OH_ads on molybdenum (110) was studied in rev-vdW-DF2 (remark: this method missed its lab check), where its formation energy (against H2O(g) and H2(g)) equals -1.41 eV.